VO2 (space group I4/m), no spin by DFT (PBE) -> unit-cell parameter a 10.06 Å, unit cell dimension c 2.856 Å, crystal density 3.815 g/cc, mean nearest-neighbor separation 1.846 Å [experiment: VO2 (VO2 (A_H), I4/m): a = 8.476, c = 3.824 Å; VO2 (monoclinic, P21/c): density = 4.65 g/cm³ (X-ray density)]